Calculated properties

MgAg2Ga4 (Imm2) by DFT-r2SCAN -> Im ε_inter at ħω = 0.5 eV 146, Im ε_inter at ħω = 0.75 eV 55, Im ε_inter at ħω = 1 eV 31, Im ε_inter at ħω = 1.25 eV 23, Im ε_inter at ħω = 1.5 eV 19, Im ε_inter at ħω = 2 eV 16
TaV5C3 (C2/m) by DFT-r2SCAN -> Im ε_inter at ħω = 3 eV 15, Im ε_inter at ħω = 5 eV 9.6
MnCu₄Au₅ (P4/mmm, #123) by DFT-r2SCAN -> Im ε_inter at ħω = 0.5 eV 65, Im ε_inter at ħω = 0.75 eV 28, Im ε_inter at ħω = 1 eV 15, Im ε_inter at ħω = 1.25 eV 7.7, Im ε_inter at ħω = 1.5 eV 5.7, Im ε_inter at ħω = 2 eV 7.4
Zr₄InC₂Bi (P6̄m2, #187) by DFT-r2SCAN -> Im ε_inter at ħω = 3 eV 12, Im ε_inter at ħω = 5 eV 11
LaPd₂Au₂Zn (Cmmm, #65) by DFT-r2SCAN -> Im ε_inter at ħω = 3 eV 10, Im ε_inter at ħω = 5 eV 6.5
La3Zn2Al7 (R-3m) by DFT-r2SCAN -> Im ε_inter at ħω = 3 eV 17, Im ε_inter at ħω = 5 eV 8.1
CaIr₂GeSi (I4mm, #107) by DFT-r2SCAN -> Im ε_inter at ħω = 3 eV 8.8, Im ε_inter at ħω = 5 eV 7.5
Y₄RuIn (F4̄3m, #216) by DFT-r2SCAN -> Im ε_inter at ħω = 0.5 eV 71, Im ε_inter at ħω = 0.75 eV 41, Im ε_inter at ħω = 1 eV 36, Im ε_inter at ħω = 1.25 eV 34, Im ε_inter at ħω = 1.5 eV 24, Im ε_inter at ħω = 2 eV 19
Y₄Pd₅Pt (C2/m, #12) by DFT-r2SCAN -> Im ε_inter at ħω = 0.5 eV 72, Im ε_inter at ħω = 0.75 eV 43, Im ε_inter at ħω = 1 eV 36, Im ε_inter at ħω = 1.25 eV 26, Im ε_inter at ħω = 1.5 eV 20, Im ε_inter at ħω = 2 eV 14
La₇Rh₅ (C2/m, #12) by DFT-r2SCAN -> Im ε_inter at ħω = 0.5 eV 56, Im ε_inter at ħω = 0.75 eV 37, Im ε_inter at ħω = 1 eV 28, Im ε_inter at ħω = 1.25 eV 23, Im ε_inter at ħω = 1.5 eV 23, Im ε_inter at ħω = 2 eV 21
RhAuSn₄ (Pbam, #55) by DFT-r2SCAN -> Im ε_inter at ħω = 3 eV 19, Im ε_inter at ħω = 5 eV 6.9
SrCu₅Ge₂ (Immm, #71) by DFT-r2SCAN -> Im ε_inter at ħω = 3 eV 6.9, Im ε_inter at ħω = 5 eV 7.3
Cu₂IrO₆ (Pnnm, #58) by DFT-r2SCAN -> Im ε_inter at ħω = 0.5 eV 30, Im ε_inter at ħω = 0.75 eV 26, Im ε_inter at ħω = 1 eV 34, Im ε_inter at ħω = 1.25 eV 29, Im ε_inter at ħω = 1.5 eV 21, Im ε_inter at ħω = 2 eV 18
Pd₄Pt₂In (C2/m, #12) by DFT-r2SCAN -> Im ε_inter at ħω = 3 eV 10, Im ε_inter at ħω = 5 eV 4.8
LaZnAsN (R3m, #160) by DFT-r2SCAN -> Im ε_inter at ħω = 3 eV 0.14, Im ε_inter at ħω = 5 eV 13
BaAgAs₂ (Cmcm, #63) by r2SCAN+rVV10 -> Im ε_inter at ħω = 0.5 eV 26, Im ε_inter at ħω = 0.75 eV 13, Im ε_inter at ħω = 1 eV 5.8, Im ε_inter at ħω = 1.25 eV 4.8, Im ε_inter at ħω = 1.5 eV 4.5, Im ε_inter at ħω = 2 eV 5.0